DFT results

gaseous C6F5, name: pentafluorophenyl radical by ωB97X-D3(BJ) => shortest C–C bond length 1.368 Å, largest bonded C–C distance 1.392 Å, length of the C–F bond 1.332 Å
reaction SiClN(CH3)2* → N(CH3)2* + SiCl* on Ni-terminated δ-Ni2Si(100) (axes b < a < c) by rev-vdW-DF2 (remark: this method missed its lab check) => Ea from the adsorbed reactant 1.05 eV
180° domain wall on (010) in ferroelectric orthorhombic Pca2_1 Hf0.5Zr0.5O2 with Sc substituted for Hf at the wall, tetragonal distortion in antiphase across a Pbca-like boundary, polar layers not offset, cation planes alternating along the c axis, net charge -1, defect at nonpolar parent coordinates (0, 0, 0), 53 Å² of boundary per defect by r2SCAN on r2SCAN+rVV10 geometries (remark: not checked against measurements; uncorrected for its images' field, which can attract the wall) => defect binding energy at the domain wall, where positive values favor binding 0.020 eV, magnitude of the defect energy difference between the two domains 0.000 eV
N_O defect in a-In-Ga-Zn-O with a cation ratio of In:Ga:Zn = 2:2:1, at an O site with original In–O bond lengths of 2.10, 2.11, 2.16 and 2.65 Å by r2SCAN meta-GGA (remark: a learned potential made the glass; not checked against measurements, and a related check on crystals missed; a single hole may be bound too weakly; one site in one model) => transition level ε(1+/0) measured down from the CBM 0.84 eV, transition level ε(0/1-) measured down from the CBM 0.97 eV, transition level ε(1+/0) measured from the VBM 0.43 eV, transition level ε(0/1-) measured from the VBM 0.30 eV
amorphous hydrogenated silicon carbonitride (a-SiCN:H) containing 39 at.% hydrogen (Si36N22C28H54 model), reaction Si-N + CH3OH → Si-OCH3 + H-N of one molecule with one Si-N bond, at one 1.72 Å bond picked as typical, with the attacked Si bonded to 2 N and 2 C, and the leaving N to 3 Si at angles of 113° and 121° to the bond, at the transition state by r2SCAN+rVV10 (remark: the glass is a bond-switching model; the attacked bond doesn't fully break) => imaginary normal-mode frequency with the remainder of the glass matrix immobilized 172 cm⁻¹, Si(attacked)–N(leaving) distance 1.85 Å, r(Si_attacked–O_molecule) 2.12 Å, distance between the O of the molecule and the transferred H 1.47 Å, interatomic distance between the departing N and the migrating H 1.11 Å
InGaZnO4 in a low-density amorphous state at 4.75 g/cm³, O atom (bonded to 1 In, 1 Ga and 1 Zn at 1.84 to 2.09 Å), non-defective cell, melt-quench realization 7 by r2SCAN meta-GGA (remark: such values missed their lab check; a learned potential made the glass) => ¹⁷O quadrupolar coupling constant C_Q 4.84 MHz, asymmetry parameter η of the electric field gradient tensor 0.56
antipolar orthorhombic Hf0.5Zr0.5O2 (space group Pbca) in which aluminum and cerium substitute for 6.25% and 3.12% of the cations, respectively, and 1.56% of the oxygen sites are left empty to compensate, zero stress, one Zr15Hf14Al2CeO63 special quasirandom structure (SQS) by r2SCAN+rVV10 (remark: not checked against measurements) => theoretical bandgap energy (counting any defect levels) 2.20 eV
electron ionization of gaseous Ti(NH2)3 with neutral loss of Ti(NH2)2 to leave NH2⁺ and 2 free electrons by CCSD(T)//ωB97X-D3(BJ) (remark: not checked against measurements) => minimum energy thermochemically required for the reaction at 0 K 15.38 eV